Calculated properties

r2SCAN+rVV10 gives a surface Ru atom (bonded to 9 Ru, and to N of the adsorbate; 1.2 Å below the adsorbate-free surface's top heavy atom) beside intact adsorbed NH3 on Ru(0001), with a quarter layer of O in hcp hollows (2×2) (coverage 0.99 per nm²) a shortest bond length Ru-Ru of 2.58 Å, a longest bond length Ru-Ru of 2.71 Å and a bond length Ru-N (to the adsorbate) of 2.18 Å.